## gaseous Si(OH)(OtBu), name: (tert-butoxo)(hydroxo)silicon
G0W0@ωB97X-D3(BJ)//ωB97X-D3(BJ) results
remark: not checked against measurements
electron binding energy of occupied level 14, numbered downward from the highest with degenerate levels taken together: 22.5 eV
electron binding energy of occupied level 15, numbered downward from the highest with degenerate levels taken together: 25.2 eV
electron binding energy of occupied level 16, numbered downward from the highest with degenerate levels taken together: 31.1 eV

## gaseous ZnCl(Me-amd), name: chloro(N,N'-dimethylacetamidinato)zinc
G0W0@ωB97X-D3(BJ)//ωB97X-D3(BJ) results
remark: not checked against measurements
electron binding energy of occupied level 14, numbered downward from the highest with degenerate levels taken together: 16.4 eV
electron binding energy of occupied level 15, numbered downward from the highest with degenerate levels taken together: 16.8 eV
electron binding energy of occupied level 16, numbered downward from the highest with degenerate levels taken together: 17.0 eV
electron binding energy of occupied level 17, numbered downward from the highest with degenerate levels taken together: 17.2 eV
electron binding energy of occupied level 18, numbered downward from the highest with degenerate levels taken together: 17.2 eV
electron binding energy of occupied level 19, numbered downward from the highest with degenerate levels taken together: 17.7 eV